Simulation summary

| Compound | Symmetry | Functional | Density [g/cm³] | Energy above competing phases [meV/atom] | Cohesive energy [eV/atom] |
|---|---|---|---|---|---|
| lithium tantalum oxide Li2Ta4O11 | R-3c, rhombohedral | r2SCAN+rVV10 | 7.48 | 38 | 7.01 |
| gadolinium yttrium oxide Gd3YO6 | Ia-3, cubic | r2SCAN | 7.02 | 0 | 7.08 |